Relaxed structures from a DFT study of HNMe2 adsorbed on zinc-blende ZnS(110), with one H2S for each top Zn, a third of them split into SH and H

They can include metastable forms and reference structures, such as a clean host or a free molecule. Learned potentials proposed many of the starting structures, and made any amorphous part.

A slab (C2H19NS36Zn30), relaxed in r2SCAN+rVV10 with the first 24 atoms held:
88
Lattice="11.3905 0 0 0 10.7391 0 0 0 31" pbc="T T F"
S 1.895 3.932 5.009
S 5.694 3.935 5.002
S 9.492 3.94 5
S 1.895 9.301 5.009
S 5.688 9.309 5
S 9.487 9.304 5.002
Zn 0.001 4.998 5.58
Zn 3.793 4.993 5.576
Zn 7.592 4.996 5.572
Zn 3.789 10.368 5.58
Zn 7.589 10.366 5.572
Zn 11.387 10.363 5.576
Zn 5.689 2.686 6.943
Zn 9.492 2.686 6.937
Zn 5.689 8.055 6.937
Zn 9.491 8.056 6.943
Zn 1.89 2.691 6.958
Zn 1.901 8.06 6.958
S 3.791 1.343 7.074
S 7.591 1.341 7.067
S 11.386 1.336 7.069
S -0.001 6.712 7.073
S 3.794 6.706 7.069
S 7.59 6.71 7.067
S 1.891 4.004 8.923
S 5.705 4.018 8.896
S 9.49 3.996 8.924
S 1.879 9.382 8.909
S 5.691 9.364 8.916
S 9.487 9.359 8.927
Zn 3.788 5.347 8.977
Zn 7.614 5.368 8.977
Zn 11.38 5.357 8.991
Zn 3.799 10.713 8.973
Zn 7.593 10.718 8.973
Zn 11.359 10.736 8.979
Zn 5.686 2.621 10.73
Zn 1.89 7.946 10.719
S 3.779 1.34 10.838
S 11.382 1.366 10.845
S 7.601 1.335 10.857
Zn 9.476 2.743 10.895
Zn 1.897 2.75 10.89
S 3.802 6.683 10.862
S 7.589 6.728 10.851
S 11.372 6.659 10.909
Zn 5.676 8.095 10.876
Zn 9.512 8.08 10.883
S 1.976 9.481 12.544
S 5.61 4.141 12.565
Zn 7.637 10.581 12.633
Zn 11.297 10.672 12.625
Zn 7.681 5.334 12.676
Zn 4.004 0.094 12.778
Zn 11.368 5.178 12.758
Zn 3.521 5.434 12.831
S 5.731 9.334 12.814
S 9.52 9.297 12.843
S 1.854 3.886 12.864
S 9.432 3.919 12.878
H 5.541 3.314 13.628
H 2.044 8.644 13.604
H 6.934 7.801 14.028
H 8.211 2.326 14.144
H 4.279 7.739 14.128
H 11.012 7.736 14.054
S 0.237 1.18 14.683
H 1.634 1.247 14.672
S 7.709 1.185 14.711
S 3.836 1.398 14.659
H 6.403 1.568 14.672
S 11.311 6.602 14.746
S 3.656 6.699 14.724
S 7.391 6.684 14.68
H 1.267 6.825 14.773
H 6.099 6.31 14.928
H 1.116 3.723 15.396
H 0.223 0.09 15.474
H 4.158 0.396 15.499
H 10.279 3.974 16.074
N 0.944 4.332 16.189
H 2.999 4.43 16.556
C 11.075 3.99 16.822
C 2.071 4.262 17.103
H 11.09 3.013 17.33
H 2.145 3.293 17.625
H 10.825 4.752 17.566
H 1.977 5.044 17.861

A slab (C2H19NS36Zn30), relaxed in r2SCAN+rVV10 with the first 24 atoms held:
88
Lattice="11.3905 0 0 0 10.7391 0 0 0 31" pbc="T T F"
S 1.895 3.932 5.009
S 5.694 3.935 5.002
S 9.492 3.94 5
S 1.895 9.301 5.009
S 5.688 9.309 5
S 9.487 9.304 5.002
Zn 0.001 4.998 5.58
Zn 3.793 4.993 5.576
Zn 7.592 4.996 5.572
Zn 3.789 10.368 5.58
Zn 7.589 10.366 5.572
Zn 11.387 10.363 5.576
Zn 5.689 2.686 6.943
Zn 9.492 2.686 6.937
Zn 5.689 8.055 6.937
Zn 9.491 8.056 6.943
Zn 1.89 2.691 6.958
Zn 1.901 8.06 6.958
S 3.791 1.343 7.074
S 7.591 1.341 7.067
S 11.386 1.336 7.069
S -0.001 6.712 7.073
S 3.794 6.706 7.069
S 7.59 6.71 7.067
S 1.895 4.011 8.923
S 5.705 4.034 8.887
S 9.487 4.018 8.899
S 5.691 9.339 8.938
S 9.477 9.344 8.941
S 1.881 9.382 8.901
Zn 3.791 5.362 8.983
Zn 7.609 5.399 9.019
Zn 11.384 5.364 8.984
Zn 3.807 10.703 8.972
Zn 7.58 10.697 8.951
Zn 11.355 10.716 8.968
Zn 5.657 2.638 10.717
Zn 1.894 7.986 10.738
S 3.774 1.327 10.837
S 7.583 1.347 10.803
S 11.384 1.35 10.822
Zn 9.478 2.72 10.819
Zn 1.895 2.73 10.869
S 3.799 6.713 10.859
S 11.37 6.691 10.89
Zn 5.71 8.082 10.926
Zn 9.477 8.071 10.909
S 7.593 6.683 10.959
S 5.57 4.131 12.543
Zn 11.332 5.147 12.644
S 1.967 9.519 12.565
Zn 7.626 10.632 12.571
Zn 11.305 10.734 12.67
Zn 4.035 0.101 12.791
S 1.848 3.916 12.828
S 9.449 3.857 12.796
Zn 3.546 5.454 12.814
Zn 7.665 5.305 12.867
S 5.76 9.339 12.862
S 9.523 9.34 12.858
H 5.415 3.308 13.601
H 2.063 8.655 13.606
H 8.334 2.417 14.049
H 0.703 2.474 13.993
H 10.758 7.634 14.062
H 4.248 7.751 14.095
S 7.721 1.316 14.629
H 6.435 1.756 14.56
H 1.159 6.897 14.637
S 0.214 1.359 14.653
S 3.922 1.377 14.692
S 11.229 6.524 14.697
S 3.529 6.768 14.682
H 1.505 0.984 14.904
H 7.518 9.353 14.875
H 6.116 6.064 15.041
S 7.451 5.846 15.085
H 7.648 7.788 15.423
H 4.398 0.389 15.471
N 7.595 8.818 15.745
H 9.663 9.125 15.779
H 5.513 8.68 15.924
C 6.36 8.972 16.541
C 8.829 9.167 16.476
H 6.264 10.008 16.862
H 8.739 10.17 16.887
H 8.972 8.439 17.273
H 6.425 8.315 17.406

A slab (C2H19NS36Zn30), relaxed in r2SCAN+rVV10 with the first 24 atoms held:
88
Lattice="11.3905 0 0 0 10.7391 0 0 0 31" pbc="T T F"
S 1.895 3.932 5.009
S 5.694 3.935 5.002
S 9.492 3.94 5
S 1.895 9.301 5.009
S 5.688 9.309 5
S 9.487 9.304 5.002
Zn 0.001 4.998 5.58
Zn 3.793 4.993 5.576
Zn 7.592 4.996 5.572
Zn 3.789 10.368 5.58
Zn 7.589 10.366 5.572
Zn 11.387 10.363 5.576
Zn 5.689 2.686 6.943
Zn 9.492 2.686 6.937
Zn 5.689 8.055 6.937
Zn 9.491 8.056 6.943
Zn 1.89 2.691 6.958
Zn 1.901 8.06 6.958
S 3.791 1.343 7.074
S 7.591 1.341 7.067
S 11.386 1.336 7.069
S -0.001 6.712 7.073
S 3.794 6.706 7.069
S 7.59 6.71 7.067
S 1.893 4.004 8.922
S 5.707 4.017 8.896
S 9.492 3.996 8.924
S 1.88 9.381 8.909
S 5.693 9.364 8.915
S 9.489 9.358 8.929
Zn 3.79 5.347 8.977
Zn 7.616 5.368 8.977
Zn 11.382 5.358 8.992
Zn 3.801 10.712 8.973
Zn 7.595 10.718 8.974
Zn 11.36 10.736 8.979
Zn 5.689 2.621 10.731
Zn 1.893 7.947 10.721
S 3.783 1.339 10.837
S 11.385 1.365 10.844
S 7.605 1.334 10.859
Zn 1.901 2.748 10.886
Zn 9.478 2.743 10.894
S 3.806 6.684 10.86
S 7.593 6.729 10.85
S 11.376 6.658 10.912
Zn 5.679 8.095 10.874
Zn 9.517 8.079 10.885
S 1.98 9.482 12.546
S 5.613 4.142 12.566
Zn 7.645 10.58 12.635
Zn 11.304 10.674 12.628
Zn 7.684 5.335 12.675
Zn 4.008 0.094 12.778
Zn 11.373 5.171 12.758
Zn 3.523 5.437 12.83
S 5.737 9.335 12.811
S 9.529 9.294 12.848
S 1.861 3.883 12.859
S 9.433 3.919 12.878
H 5.545 3.315 13.629
H 2.051 8.644 13.605
H 6.933 7.803 14.023
H 8.214 2.327 14.144
H 4.288 7.746 14.107
H 10.969 7.703 14.081
S 0.24 1.199 14.676
S 7.713 1.185 14.711
H 1.636 1.258 14.668
S 3.843 1.4 14.657
H 6.406 1.566 14.67
S 3.655 6.717 14.713
S 7.393 6.689 14.678
S 11.322 6.577 14.761
H 1.271 6.84 14.764
H 6.103 6.313 14.929
H 1.279 3.732 15.414
H 0.219 0.116 15.477
H 4.162 0.4 15.5
H 10.466 3.961 16.175
N 1.133 4.334 16.218
H 3.199 4.43 16.518
C 11.289 3.979 16.892
C 2.29 4.255 17.093
H 11.33 2.998 17.393
H 2.381 3.28 17.601
H 11.061 4.733 17.651
H 2.22 5.028 17.862

A slab (C2H19NS36Zn30), relaxed in r2SCAN+rVV10 with the first 24 atoms held:
88
Lattice="11.3905 0 0 0 10.7391 0 0 0 31" pbc="T T F"
S 1.895 3.932 5.009
S 5.694 3.935 5.002
S 9.492 3.94 5
S 1.895 9.301 5.009
S 5.688 9.309 5
S 9.487 9.304 5.002
Zn 0.001 4.998 5.58
Zn 3.793 4.993 5.576
Zn 7.592 4.996 5.572
Zn 3.789 10.368 5.58
Zn 7.589 10.366 5.572
Zn 11.387 10.363 5.576
Zn 5.689 2.686 6.943
Zn 9.492 2.686 6.937
Zn 5.689 8.055 6.937
Zn 9.491 8.056 6.943
Zn 1.89 2.691 6.958
Zn 1.901 8.06 6.958
S 3.791 1.343 7.074
S 7.591 1.341 7.067
S 11.386 1.336 7.069
S -0.001 6.712 7.073
S 3.794 6.706 7.069
S 7.59 6.71 7.067
S 1.895 3.989 8.942
S 5.699 4.013 8.899
S 9.498 3.992 8.92
S 1.88 9.395 8.903
S 5.688 9.375 8.91
S 9.492 9.366 8.919
Zn 11.362 0.011 8.997
Zn 0.003 5.351 8.982
Zn 3.781 5.351 8.983
Zn 7.614 5.351 8.961
Zn 3.796 10.725 8.979
Zn 7.595 10.72 8.974
Zn 5.696 2.617 10.737
Zn 1.892 8.008 10.743
S 7.588 6.733 10.811
S 3.781 1.346 10.853
S 7.605 1.317 10.869
S 11.381 1.335 10.888
Zn 1.877 2.735 10.924
Zn 9.487 2.715 10.876
S 0.005 6.671 10.889
S 3.795 6.716 10.855
Zn 5.688 8.102 10.859
Zn 9.52 8.071 10.856
S 5.609 4.171 12.554
Zn 7.682 5.352 12.63
S 1.948 9.535 12.588
Zn 11.37 5.149 12.676
Zn 7.687 10.563 12.664
Zn 11.213 0.017 12.801
Zn 4 0.066 12.764
S 9.424 3.943 12.83
Zn 3.528 5.456 12.801
S 9.527 9.214 12.839
S 5.753 9.327 12.808
S 1.871 3.9 12.897
H 5.522 3.347 13.62
H 2.1 8.635 13.587
H 6.858 7.812 13.985
H 8.48 2.331 14.056
H 10.783 7.669 14.137
H 4.299 7.757 14.149
H 0.608 2.17 14.363
H 6.59 1.758 14.471
S 7.423 6.731 14.632
H 1.212 6.913 14.638
S 4.156 1.323 14.712
S 7.839 1.268 14.651
S 11.288 6.546 14.731
S 3.616 6.734 14.711
S 11.15 1.192 14.756
H 6.186 6.269 14.954
H 4.981 0.415 15.265
H 1.112 0.37 15.977
H 2.749 0.557 16.038
H 2.293 8.965 16.022
N 1.95 0.207 16.631
C 2.132 9.52 16.945
H 1.64 2.106 17.441
H 1.243 9.141 17.448
H 3.002 9.394 17.587
C 1.79 1.089 17.799
H 0.919 0.774 18.372
H 2.683 1.042 18.419

A slab (C2H19NS36Zn30), relaxed in r2SCAN+rVV10 with the first 24 atoms held:
88
Lattice="11.3905 0 0 0 10.7391 0 0 0 31" pbc="T T F"
S 1.895 3.932 5.009
S 5.694 3.935 5.002
S 9.492 3.94 5
S 1.895 9.301 5.009
S 5.688 9.309 5
S 9.487 9.304 5.002
Zn 0.001 4.998 5.58
Zn 3.793 4.993 5.576
Zn 7.592 4.996 5.572
Zn 3.789 10.368 5.58
Zn 7.589 10.366 5.572
Zn 11.387 10.363 5.576
Zn 5.689 2.686 6.943
Zn 9.492 2.686 6.937
Zn 5.689 8.055 6.937
Zn 9.491 8.056 6.943
Zn 1.89 2.691 6.958
Zn 1.901 8.06 6.958
S 3.791 1.343 7.074
S 7.591 1.341 7.067
S 11.386 1.336 7.069
S -0.001 6.712 7.073
S 3.794 6.706 7.069
S 7.59 6.71 7.067
S 1.891 3.975 8.945
S 5.704 4.009 8.896
S 9.496 3.975 8.937
S 1.881 9.407 8.893
S 5.688 9.374 8.914
S 9.487 9.387 8.902
Zn 11.363 0.028 9.022
Zn -0.001 5.33 8.957
Zn 3.781 5.333 8.972
Zn 7.617 5.347 8.962
Zn 3.799 10.731 8.982
Zn 7.587 10.731 8.978
Zn 5.691 2.622 10.738
Zn 1.926 8.001 10.716
S 3.805 6.686 10.845
S 7.588 6.721 10.818
S 11.388 6.718 10.809
Zn 9.495 8.092 10.826
S 7.601 1.323 10.883
S 3.781 1.353 10.854
Zn 1.866 2.721 10.934
Zn 9.496 2.704 10.908
Zn 5.68 8.089 10.858
S 11.377 1.315 10.956
S 1.998 9.501 12.538
S 5.61 4.155 12.568
Zn 11.366 5.253 12.572
Zn 7.647 10.527 12.642
Zn 7.672 5.353 12.653
Zn 4.012 0.094 12.792
Zn 3.526 5.462 12.813
S 9.515 9.228 12.804
S 5.727 9.301 12.809
S 1.823 3.947 12.875
S 9.454 3.969 12.859
Zn 11.291 10.686 12.87
H 5.542 3.314 13.625
H 2.131 8.666 13.591
H 6.845 7.815 13.993
H 8.188 2.285 14.058
H 10.698 7.792 14.062
H 4.258 7.743 14.222
H 6.394 1.504 14.613
S 7.378 6.72 14.649
S 11.266 6.673 14.636
H 1.183 7.072 14.605
S 7.729 1.167 14.688
S 4.044 1.422 14.659
S 3.594 6.686 14.741
H 0.008 3.977 14.845
H 6.121 6.282 14.941
H 1.478 0.793 14.966
S 0.162 0.494 15.078
H 4.419 0.431 15.489
H 11.357 2.437 15.45
N 0.01 3.474 15.738
H 2.102 3.396 15.785
H 9.325 3.68 15.895
C 1.29 3.707 16.44
C 10.2 3.806 16.529
H 1.383 4.765 16.684
H 10.263 4.836 16.873
H 1.296 3.109 17.349
H 10.147 3.124 17.375

A slab (C2H19NS36Zn30), relaxed in r2SCAN+rVV10 with the first 24 atoms held:
88
Lattice="11.3905 0 0 0 10.7391 0 0 0 31" pbc="T T F"
S 1.895 3.932 5.009
S 5.694 3.935 5.002
S 9.492 3.94 5
S 1.895 9.301 5.009
S 5.688 9.309 5
S 9.487 9.304 5.002
Zn 0.001 4.998 5.58
Zn 3.793 4.993 5.576
Zn 7.592 4.996 5.572
Zn 3.789 10.368 5.58
Zn 7.589 10.366 5.572
Zn 11.387 10.363 5.576
Zn 5.689 2.686 6.943
Zn 9.492 2.686 6.937
Zn 5.689 8.055 6.937
Zn 9.491 8.056 6.943
Zn 1.89 2.691 6.958
Zn 1.901 8.06 6.958
S 3.791 1.343 7.074
S 7.591 1.341 7.067
S 11.386 1.336 7.069
S -0.001 6.712 7.073
S 3.794 6.706 7.069
S 7.59 6.71 7.067
S 1.896 3.986 8.943
S 5.7 4.013 8.897
S 9.496 3.987 8.923
S 1.88 9.391 8.911
S 5.689 9.373 8.91
S 9.492 9.37 8.912
Zn 11.364 0.012 8.999
Zn 0.002 5.345 8.977
Zn 3.781 5.349 8.981
Zn 7.614 5.347 8.958
Zn 3.796 10.721 8.974
Zn 7.595 10.722 8.978
Zn 5.703 2.616 10.735
S 3.784 1.351 10.841
S 7.592 6.727 10.807
Zn 1.893 8.007 10.757
Zn 9.521 8.065 10.836
S 7.605 1.31 10.88
S 11.381 1.345 10.888
Zn 1.881 2.735 10.927
Zn 9.48 2.717 10.887
S 0.007 6.668 10.878
S 3.796 6.71 10.854
Zn 5.689 8.093 10.855
S 5.619 4.168 12.55
Zn 7.691 5.347 12.627
S 1.944 9.542 12.595
Zn 3.999 0.052 12.737
Zn 11.359 5.158 12.669
Zn 7.677 10.548 12.676
Zn 11.228 0.03 12.792
Zn 3.529 5.459 12.803
S 9.536 9.218 12.807
S 5.744 9.309 12.805
S 1.864 3.906 12.9
S 9.428 3.931 12.851
H 5.585 3.332 13.61
H 2.092 8.692 13.635
H 6.855 7.81 13.98
H 8.336 2.283 14.131
H 10.659 7.708 14.055
H 4.294 7.749 14.175
H 6.474 1.581 14.539
S 4.165 1.394 14.61
S 7.411 6.725 14.629
H 1.112 7.035 14.622
S 7.772 1.177 14.698
S 11.207 6.613 14.687
S 3.604 6.721 14.719
S 11.053 1.177 14.763
H 6.167 6.27 14.937
H 4.598 0.429 15.442
H 11.004 0.076 15.534
H 1.72 4.681 15.56
H 1.079 2.347 15.661
H 2.71 2.521 15.665
N 1.872 2.727 16.256
C 1.72 4.168 16.518
H 0.778 4.342 17.036
H 2.058 0.85 17.145
H 2.555 4.522 17.12
C 1.947 1.885 17.462
H 1.03 1.999 18.036
H 2.805 2.184 18.062

A slab (H12S36Zn30), relaxed in r2SCAN+rVV10 with the first 24 atoms held:
78
Lattice="11.3905 0 0 0 10.7391 0 0 0 27" pbc="T T F"
S 1.895 3.932 5.009
S 5.694 3.935 5.002
S 9.492 3.94 5
S 1.895 9.301 5.009
S 5.688 9.309 5
S 9.487 9.304 5.002
Zn 0.001 4.998 5.58
Zn 3.793 4.993 5.576
Zn 7.592 4.996 5.572
Zn 3.789 10.368 5.58
Zn 7.589 10.366 5.572
Zn 11.387 10.363 5.576
Zn 5.689 2.686 6.943
Zn 9.492 2.686 6.937
Zn 5.689 8.055 6.937
Zn 9.491 8.056 6.943
Zn 1.89 2.691 6.958
Zn 1.901 8.06 6.958
S 3.791 1.343 7.074
S 7.591 1.341 7.067
S 11.386 1.336 7.069
S -0.001 6.712 7.073
S 3.794 6.706 7.069
S 7.59 6.71 7.067
S 1.893 4.001 8.926
S 5.708 4.016 8.899
S 9.491 3.996 8.921
S 1.879 9.383 8.909
S 5.69 9.365 8.912
S 9.489 9.36 8.931
Zn 3.789 5.346 8.976
Zn 7.616 5.369 8.976
Zn 11.383 5.356 8.987
Zn 3.798 10.714 8.973
Zn 7.593 10.716 8.973
Zn 11.36 10.738 8.982
Zn 5.689 2.614 10.733
Zn 1.894 7.96 10.729
S 3.781 1.337 10.839
S 11.382 1.366 10.848
S 7.596 6.736 10.845
S 7.6 1.317 10.866
Zn 9.467 2.731 10.883
Zn 1.899 2.751 10.899
S 3.802 6.689 10.857
S 11.377 6.665 10.902
Zn 5.679 8.094 10.868
Zn 9.52 8.087 10.892
S 5.601 4.143 12.562
S 1.976 9.496 12.557
Zn 11.355 5.139 12.699
Zn 7.668 5.334 12.664
Zn 7.651 10.567 12.654
Zn 11.307 10.706 12.658
Zn 4.018 0.094 12.782
Zn 3.512 5.436 12.819
S 5.739 9.323 12.81
S 1.851 3.883 12.873
S 9.412 3.913 12.858
S 9.551 9.29 12.869
H 5.539 3.321 13.629
H 2.048 8.655 13.613
H 6.879 7.794 14.01
H 8.189 2.321 14.145
H 4.244 7.749 14.139
H 10.837 7.644 14.175
S 7.7 1.178 14.714
S 0.236 1.281 14.687
H 1.623 1.342 14.677
S 3.883 1.4 14.656
H 6.385 1.541 14.665
S 3.61 6.704 14.713
S 7.382 6.694 14.664
H 1.233 6.847 14.704
S 11.296 6.5 14.752
H 6.112 6.285 14.947
H 0.22 0.204 15.497
H 4.197 0.395 15.496
